At the DFT-PBEsol level, a substitutional indium atom in fcc copper (substitution level 1/27) (remark: doubtful) shows a substitution energy of 0.3 eV.
At the DFT (r2SCAN) level, hafnium on the titanium site in tetragonal TiIr2In (I4/mmm, #139) (12.5% Hf-doped) shows a lattice constant a of 4.211 Å, a lattice constant c of 7.144 Å, a mean distance from the doped site to its 12 nearest neighbours of 2.865 Å and a change in volume per atom of 0.948 %.
At the DFT (r2SCAN) level, the (10-10) surface of hexagonal Y6AlTe2 (P-62m, #189) (21.3 Å slab) shows a surface energy of 0.7 J/m2.
At the optB88-vdW level, the (110) surface of cubic SnCoGe (F-43m, #216) (18.7 Å slab) (remark: doubtful: it includes the strain energy of another functional's geometry) shows a surface energy of 1.0 J/m2.
According to hybrid DFT (HSE06), Cd substituting for Ga (site 2 of 2) in In3Ga2AsSb4 (C2) (1 in 6) has a theoretical gap between filled and empty levels of 0.000 eV.
According to DFT-PBEsol, the (100) surface of orthorhombic MnCo (Pmma, #51) (7.8 Å slab) has a theoretical band gap of 0.0 eV.
At the DFT (r2SCAN) level, Ag2TeI6 (P-31m) (remark: doubtful) shows an electron effective mass of 0.66 m_e.
According to DFT (r2SCAN), tantalum on the vanadium site (next to 8 Mo and 6 V) in orthorhombic VMo (Pmmn, #59) (25% Ta-doped) has a lattice constant a of 3.121 Å, a lattice constant b of 4.429 Å, a lattice constant c of 8.689 Å, a mean distance from the doped site to its 14 nearest neighbours of 2.899 Å and a change in volume per atom of 4.301 %.
According to DFT (LDA), monoclinic Co4SiGe3 (Cm, #8) has a density of states within about 0.4 eV of the Fermi level of 0.685 states/eV per atom.
At the DFT-PBEsol level, the (110) surface of tetragonal V5Mo4 (I4/mmm, #139) (6.4 Å slab) shows a theoretical band gap of 0.0 eV.
According to DFT-PBEsol, a neutral missing copper atom in monoclinic NaCu2H2Se2O10 (C2/m, #12) (34-atom cell, chemical potentials of the pure elements) has a formation energy of 3.9 eV.
According to DFT (r2SCAN), a neutral missing scandium atom in tetragonal Sc2Zn2Sn (P4/mbm, #127) (30-atom cell, chemical potentials of the pure elements) has a formation energy of 3.1 eV.
At the PET-OMat-S (machine-learned potential) level, a neutral Y vacancy in Y2CS (R-3m) (28-atom cell, from the pure elements) shows a formation energy of 6.6 eV.
At the DFT-PBEsol level, nitrogen on the sulfur site (site 3 of 3) in monoclinic CdZn3S3Te (Cm, #8) (substitution level 1/12) shows a substitution energy of 2.4 eV.
According to hybrid DFT (HSE06), a neutral Al vacancy in CaAu8Al4 (C2/m) (26-atom cell, from the pure elements) (remark: doubtful: it includes the strain energy of another functional's geometry) has a formation energy of 1.4 eV.
According to hybrid DFT (HSE06), orthorhombic Mo2Rh4CoNi (Ima2, #46) (remark: doubtful: it includes the strain energy of another functional's geometry) has an energy of mixing from MoRh2Co and MoRh2Ni in the Amm2 structure of -15.75 meV/atom.